- SnGe4STe4 (R3m), (11-20)-oriented surface, 6.3-Å-thick slab: r²SCAN (remark: doubtful: it includes the strain energy of another functional's geometry) surface energy 0.35 J/m2
- LiBO2 (P21/c), (010) surface, 6.6 Å film: GGA-PBEsol surface energy 0.61 J/m2
- PtPdGeSi (P21/m), (010) surface, 7.2 Å film: GGA-PBEsol surface energy 1.52 J/m2
- Ni2HfSi2 (I4/mmm), (100)-oriented surface, 5.6-Å-thick slab: GGA-PBE (remark: doubtful: it includes the strain energy of another functional's geometry) surface energy 2.21 J/m2
- CaCN2 (R-3m), (11-20) surface, 9.3 Å film: DFT-LDA (remark: doubtful: it includes the strain energy of another functional's geometry) surface energy 0.76 J/m2
- CuNi2 (I4/mmm), (100)-oriented surface, 4.9-Å-thick slab: EAM (force field) surface energy 3.02 J/m2
- Cd2SSe (R3m), (11-20) surface, 6.3 Å film: GGA-PBE (remark: doubtful: it includes the strain energy of another functional's geometry) surface energy 0.32 J/m2
- 2H delafossite AlAuO2, (11-20)-oriented surface, 5.9-Å-thick slab: GGA-PBE surface energy 0.95 J/m2
- B2PSb (P3m1), (11-20)-oriented surface, 3.5-Å-thick slab: GGA-PBEsol (remark: doubtful: it includes the strain energy of another functional's geometry) surface energy 0.88 J/m2
- NbP (P-6m2), (11-20) surface, 9.9 Å film: GGA-PBEsol surface energy 2.63 J/m2
- monoclinic NbAlO4 (C2/m), (001)-oriented surface, 12.3-Å-thick slab: GGA-PBE (remark: doubtful: it includes the strain energy of another functional's geometry) surface energy 0.64 J/m2
- HgCdS2 (P3m1), (11-20)-oriented surface, 4.2-Å-thick slab: MACE-MPA-0 (machine-learned potential) surface energy 0.17 J/m2